According to HSE06, carbon-site aluminum (Al_{C}) in 3C-silicon carbide [F-43m, #216] (using elemental reference phases for the atomic chemical potentials) (remark: an unsure finite-size correction; not checked against measurements) has an energy of formation for net charge +5 with the electron chemical potential at the VBM of 4.31 eV.